Simulation summary

Q: What does PBEsol give for Be2SnSiAs4 [I-4]?
A: The theoretical max. energy gap near E_F is 0.557 eV and the theoretical highest occupied to lowest unoccupied eigenvalue gap is 0.557 eV.

Task: estimate the r2SCAN result for the (100) surface plane of Mo2RhNi [I4/mmm, #139] (3.7 Å slab).
Answer: mean nearest-neighbour distance 2.475 Å, slab thickness d between the centres of the outermost atoms 1.928 Å and minimum interatomic distance 2.469 Å

Q: What does PBEsol give for Ca3Sn [P6_3/m, #176]?
A: The lowest ω_opt(Γ) (< 0 if imaginary) is 55.66 1/cm.

Task: estimate the LAK result for indium on the magnesium site in MgRh2 [Fd-3m, #227] (1/8 substitution).
Answer: near-Fermi-level density of states (DOS, window half-width ≈ 0.4 eV) 0.847 states/eV per atom

Task: estimate the HSE12s result for the (110) surface plane of MgAgP [F-43m, #216] (8.6 Å slab).
Answer: conduction band minimum below the vacuum level 3.61 eV

Q: What does HSE06 give for a neutral palladium-site vacancy in Mg2Pd [I4_1/amd, #141] (48-atom cell, Mg-rich growth conditions) (remark: doubtful: it includes the strain energy of another functional's geometry)?
A: The defect formation enthalpy ΔH_f is 0.31 eV.

Q: What does HSE06 give for TiAuCu2 [Fm-3m, #225]?
A: The theoretical E_g is 0.00 eV.

Q: What does HSE06 give for palladium on the silicon site (9-fold site) in Nb5Si3 [Fmmm, #69] (1/12 substitution) (remark: doubtful)?
A: The substitutional energy is 1.95 eV.

Task: estimate the HSE06 result for the (110) surface plane of Hf4NO [P2_1/c, #14] (9.3 Å slab).
Answer: WF 3.13 eV

Q: What does HSE06 give for Os7Ru2As6 [R3, #146] (remark: doubtful: it includes the strain energy of another functional's geometry)?
A: The formation energy referenced to the P-3m1 phases of Ru3As2 and Os3As2 is -0.210 meV/atom.

Q: What does HSE06 give for neutral rhodium on the hafnium site in Hf2V3Rh [R-3m, #166] (24-atom simulation cell)?
A: The near-Fermi-level density of states (DOS, window half-width ≈ 0.4 eV) is 0.664 states/eV per atom.

Task: estimate the HSE06+D3(BJ) result for a sheet of PtNb2S4Se2 [C2/m, #12] (2-layer slab).
Answer: theoretical E_g 0.00 eV